Calculated properties

With rSCAN, we obtain for Li2ZnCdAs2 [P-4m2] (remark: doubtful: it includes the strain energy of another functional's geometry) a LiCdAs–LiZnAs mixing energy (F-43m endmembers as reference) of 9.188 meV per atom.